DFT results

Formula & Symmetry & Functional & Result \\
\hline
Mg$_2$CaS$_3$ & P$\bar{3}$m1 & PET-MAD-S 1.6 (machine-learned potential) & lowest optical phonon at the zone centre (negative if imaginary) 132.5 cm⁻¹; mean lattice thermal conductivity at 300 K 8.679 W/(m K); lattice thermal conductivity across the c axis at 300 K 8.727 W/(m K); lattice thermal conductivity along the c axis at 300 K 8.584 W/(m K); mean lattice thermal conductivity at 300 K with a single isotope of each element 8.996 W/(m K) \\
Ru$_2$MnAs & Fm$\bar{3}$m & r2SCAN meta-GGA & lowest optical phonon at the zone centre (negative if imaginary) 174.7 cm⁻¹ \\